Computed values

* monoclinic zirconium(IV) oxide, N(O)–Ca(Zr) center: HSE (remark: shallow levels aren't counted) lowest stable q -3 e
* BaPd4SbAs2 [No. 123]: r²SCAN modulus of rigidity (G) 23.5 GPa, E-modulus 65.1 GPa, Poisson's ratio (μ) 0.38, A^U 0.52
* high-barium disilicate, As(Si), frac. coords [0.07, 0.11, 0.77], Wyckoff symbol 8f: r²SCAN with HSE06 band edges (remark: further charges may be stable) charge-state transition level (-/3-) under the CBM 0.43 eV
* gold gallium selenide (AuGaSe2) [No. 9], Au-197 Mossbauer data: r²SCAN+rVV10 quadrupolar splitting for Au -4.36 mm/s, electric field gradient Vzz at Au -40.9 ×10²¹ V/m², Au-site field-gradient asymmetry parameter 0.19
* magnesium plutonium sulfide (MgPuS2) [No. 164]: r²SCAN spin polarisation at the Fermi level -34 %
* TaMn2Pd9 [P4/mmm]: r²SCAN + spin-orbit coupling magnetocrystalline anisotropy constant -0.39 MJ/m³, E_MAE -0.22 meV per magnetic atom
* Cu (111)/SiO2 (111) (α-cristobalite type): r²SCAN+rVV10 with HSE06 band edges Ec − EF at the interface 2.78 eV; vs lab value: Cu on SiO2 (amorphous): Schottky barrier for electrons = 3.8 eV (film, relative to Al barrier set at 3.2 eV, MOS flat-band voltage)
* intermetallic Ca2In9Ga [No. 123]: r²SCAN (remark: metallic, and in good metals electrons carry most of the heat) K/μ 4.61, longitudinal wave velocity 2.89 km s⁻¹, S-wave velocity VS 1.18 km s⁻¹, vm 1.34 km s⁻¹, characteristic Debye temperature Θ 136 K, minimal lattice thermal conductivity (k_min) 0.34 W/(m·K)
* intermetallic Nb2Co3Ga [No. 194]: r²SCAN + spin-orbit coupling Nb orbital moment for magnetization along the c axis -0.017 Bohr magnetons, Ga orbital moment for magnetization along the c axis 0.001 Bohr magnetons, orbital contribution to the Nb magnetic moment with spins oriented along the a axis 0.005 Bohr magnetons, orbital contribution to the Ga magnetic moment with spins oriented along the a axis -0.003 Bohr magnetons
* Sc4FeRh3 [I4/mmm]: r²SCAN per-atom electron population of the occupied Sc(3d) states 1.8, DOS-weighted average of E − EF over occupied Sc 3d states -2.33 eV, per-atom electron population of the occupied Fe(3d) states 6.8, DOS-weighted average of E − EF over occupied Fe 3d states -2.01 eV, per-atom electron population of the occupied Rh(4d) states 8.4, DOS-weighted average of E − EF over occupied Rh 4d states -2.84 eV
* Al0.7Mg0.3O1.35 on a GaSb substrate: r²SCAN (remark: a learned potential made the glass; this method failed its lab check) density of the insulating layer 2.900 g cm⁻³, electronic contribution to the insulator's dielectric constant 2.679
* tungstia (WO3) [No. 60], Mo(W), in the growth environment that most promotes this defect: r²SCAN with HSE06 band edges formation energy with the Fermi level at midgap 0.08 eV
* intermetallic YPd3Au2 [No. 65]: r²SCAN electric field gradient Vzz at Au -12.4 ×10²¹ V/m², Au-site field-gradient asymmetry parameter 0.27, magnitude of the Au quadrupole coupling constant 165 MHz, highest zero-field quadrupole resonance frequency of the Au nuclei 83.3 MHz
* yttrium rhodium platinum silicide (YRhPtSi2) [No. 119]: r²SCAN electric field gradient Vzz at Si -0.56 ×10²¹ V/m², Si-site field-gradient asymmetry parameter 0.11
* calcium tantalum oxide (Ca4Ta2O9) [No. 14], W(Ta), 4e Wyckoff site, (x, y, z) = (0.33, 0.51, 0.16): r²SCAN with HSE06 band edges (remark: further charges may be stable) no-phonon line energy for hole trapping by the defect in charge state 0 4.24 eV
* Ir(SH)Se [No. 156]: r²SCAN+rVV10 electric field gradient Vzz at Ir 13.3 ×10²¹ V/m², Ir-site field-gradient asymmetry parameter 0.00, magnitude of the Ir quadrupole coupling constant 263 MHz, highest zero-field quadrupole resonance frequency of the Ir nuclei 132 MHz